Within PBEsol, ScPt₂In [P6₃/mmc] is found to have a bulk modulus B of 154 GPa.
Within PET-OMat-S (machine-learned potential), SrSi2 [R-3m] is found to have a bulk modulus B of 53 GPa. Measurements on SrSi2 (SrSi2 type, P4332) find a bulk modulus of 50.3 GPa.
W₂IrPt [P4/mmm] was studied in PBEsol, where its bulk modulus B equals 347 GPa.
ScSe [P6̄m2] was studied in r2SCAN, where its bulk modulus B equals 87 GPa.
Within MACE-MPA-0 (machine-learned potential), MgB₂GeO₆ [R3̄] is found to have a bulk modulus B of 159 GPa.
W₃TaN₄ [Pm] was studied in PBEsol, where its bulk modulus B equals 297 GPa.
SrPbS₂O₈ [P3̄m1] was studied in PBEsol, where its bulk modulus B equals 57 GPa.
Within SevenNet-l3i5 (machine-learned potential), Ti₄CoAg [P4/mmm] is found to have a bulk modulus B of 141 GPa.
Within PET-OMAD-S (machine-learned potential), LuBS₃ [C2/m] is found to have a bulk modulus B of 67 GPa.
Within SevenNet-l3i5 (machine-learned potential), LaPdNiZn [R3m] is found to have a bulk modulus B of 98 GPa.
Within SevenNet-0 (machine-learned potential), TlHGeF₆ [P1] is found to have a bulk modulus B of 11 GPa.
Li₂SnGeS₄ [Cm] was studied in PBEsol, where its bulk modulus B equals 30 GPa.
Within r2SCAN, InAlTe2 [I4/mcm] is found to have a bulk modulus B of 17 GPa.
Sc₂PS [P4/mmm] was studied in PET-OMAD-S (machine-learned potential), where its bulk modulus B equals 104 GPa.
In₂GaAl₃Sb₆ [P4̄m2] was studied in PBEsol, where its bulk modulus B equals 50 GPa.
HfZr₂B₆ [P6/mmm] was studied in PBEsol, where its bulk modulus B equals 254 GPa.
Within PBEsol, ZrTi₂Ag₃Zn₃In₃ [Cmm2] is found to have a bulk modulus B of 107 GPa.
CsRb₃TeSe [I2₁2₁2₁] was studied in N12, where its bulk modulus B equals 12 GPa.
Within SevenNet-0 (machine-learned potential), Lu₃InS₆ [R3] is found to have a bulk modulus B of 75 GPa.
Within PBEsol, HfTa₂V₃N₆ [P6̄m2] is found to have a bulk modulus B of 330 GPa.
Ca₄PBr₅ [C2/m] was studied in PBEsol, where its bulk modulus B equals 22 GPa.
Within GFN1-xTB (tight binding), GeSi₃C₆ [Cm] (remark: doubtful: it relaxed to a cell whose proportions differ from the given one's by over 8%) is found to have a bulk modulus B of 170 GPa.
Au₄Ag₂ZnCd [I4/mmm] was studied in HSE06, where its bulk modulus B equals 112 GPa.
Within PET-OMat-S+D3(BJ) (machine-learned potential), YScIn₂N₄ [I4/mmm] is found to have a bulk modulus B of 169 GPa.